Simulation summary

tetragonal (P42/nmc) HfO2 with Al on 6.25% of the cation sites and compensating vacancies on 1.56% of the O sites, with the dopants filling adjacent cation planes in turn, normal to the polar phase's c axis, stress-free, Hf30Al2O63 cell / r2SCAN+rVV10 (remark: the tetragonal cell is distorted, and is tetragonal only on average) / Al effective coordination number: 4.4 / mean bond length of aluminum atoms: 1.816 Å / Hf effective coordination number: 6.6 / mean bond length of hafnium atoms: 2.130 Å / O effective coordination number: 3.2 / mean bond length of oxygen atoms: 2.105 Å